Q: What does HSE06 give for SnAsSe in C2/m?
A: The computed least direct gap is 1.23 eV and the computed band gap with spin-orbit coupling is 0.85 eV.

Q: What does r2SCANh give for Ba2Sc2O5 in No. 46?
A: The computed least direct gap is 3.99 eV, the density is 5.05 g/cm³ and the energy above competing phases is 34 meV/atom.

Task: estimate the HSE06 result for gahnite (ZnAl2O4).
Answer: computed least direct gap 5.99 eV

Q: What does HSE06 give for Sr2P2S6 in No. 14?
A: The computed least direct gap is 4.31 eV, the density is 2.92 g/cm³ and the energy above competing phases is -46 meV/atom.

Task: estimate the HSE06 result for Cs3Co2F9 in No. 15.
Answer: computed least direct gap 4.11 eV, density 4.14 g/cm³ and energy above competing phases -6 meV/atom

Task: estimate the r2SCAN result for KBaCoH6 in No. 216.
Answer: computed least direct gap 2.38 eV

Task: estimate the HSE06 result for gamma-In2Se3.
Answer: computed least direct gap 1.95 eV and computed band gap with spin-orbit coupling 1.86 eV
In the lab, it shows a band gap of 2.0 eV (γ, approximate).

Task: estimate the r2SCANh result for Ra2CuTeO6 in No. 139.
Answer: computed least direct gap 2.40 eV, density 8.59 g/cm³ and energy above competing phases 35 meV/atom

Task: estimate the HSE06 result for CsBO2 in R-3c.
Answer: computed least direct gap 5.51 eV

Task: estimate the r2SCAN+U result for ZnV3O7 in No. 62.
Answer: computed least direct gap 1.82 eV

Task: estimate the r2SCAN result for defect chalcopyrite CdGa2S4 in No. 82.
Answer: computed least direct gap 2.73 eV
Experimentally, it has a smallest direct gap of 3.25 eV (thiogallate, 300 K, forbidden transition, optical).

Q: What does HSE06 give for BiScO3 in No. 161?
A: The computed least direct gap is 4.36 eV and the computed band gap with spin-orbit coupling is 3.83 eV.

Q: What does HSE06 give for stannite Cu2ZnSiTe4?
A: The computed least direct gap is 1.11 eV and the computed band gap with spin-orbit coupling is 0.80 eV.
When it is measured, the band gap is 1.47 eV (tetragonal) and the band gap is 1.47 eV (stannite, 300 K, direct).

Task: estimate the HSE06 result for Mn2V3O8 in No. 12.
Answer: computed least direct gap 2.04 eV

Q: What does HSE06 give for CuBSeS in No. 24?
A: The computed least direct gap is 2.58 eV.

Q: What does HSE06 give for Sb2O5 in C2/c?
A: The computed least direct gap is 2.36 eV.

Q: What does HSE06 give for ordered AlSb0.5P0.5 in No. 122?
A: The computed least direct gap is 1.81 eV.

Task: estimate the HSE06 result for anti-K2NiF4-type Sr4Sb2O.
Answer: computed least direct gap 1.69 eV

Q: What does HSE06 give for ordered CuGaTe1.5Se0.5 in No. 5?
A: The computed least direct gap is 1.32 eV and the computed band gap with spin-orbit coupling is 1.13 eV.

Task: estimate the HSE06 result for C6H14N4 in No. 15.
Answer: computed least direct gap 4.29 eV

Task: estimate the HSE06 result for ordered In0.25Al0.75N in No. 8.
Answer: computed least direct gap 3.50 eV

Q: What does HSE06 give for Zn2GaCr3Se8 in R-3m?
A: The computed least direct gap is 1.27 eV, the density is 5.53 g/cm³ and the energy above competing phases is 36 meV/atom.

Q: What does r2SCAN+rVV10 give for ordered CdTe0.25S0.75 in No. 31?
A: The computed least direct gap is 1.40 eV.

Q: What does HSE06 give for CaMgF4 in No. 13?
A: The computed least direct gap is 9.38 eV.